Computed values

[HSE06] wurtzite ZnO (space group P63mc), Mn on Zn's site, charge 0, spin 5/2, about C3v symmetry, nucleus: Zn with 4 O at 1.97 to 1.98 Å, 3.23 Å from the atom with the most spin, mean of 9 alike: CQ(⁶⁷Zn) = 2.08 MHz, quadrupolar asymmetry parameter ηQ = 0.50, Voronoi spin population of the atom = 0.004 electrons, PAW-sphere s spin population of the atom = 0.001 electrons, p-orbital spin population in the atom's PAW sphere = 0.001 electrons, d-orbital spin population in the atom's PAW sphere = 0.002 electrons